Simulation summary

Task: estimate the HSE06 on r2SCAN geometries result for an In atom (with a share of the trapped electrons; neighbours O at 2.12, 2.23, 2.25 and 2.41 Å; nearest metal Zn at 2.58 Å; 1.67 Å from the defect) at an O vacancy (charge 0; the missing O was bonded to 1 In, 1 Ga and 1 Zn; nearest metals In at 1.7 Å, Zn at 2.0 Å, Ga at 2.1 Å, Zn at 2.8 Å and Ga at 3.1 Å) in amorphous phase of InGaZnO4 (3 K/ps quench) (remark: such values missed their lab check, which had only other elements; a learned potential made the glass; it may ionize in a larger cell; the sign means little, as η is near 1).
Answer: QCC C_Q for In-115 -359 MHz and EFG asymmetry parameter η 0.93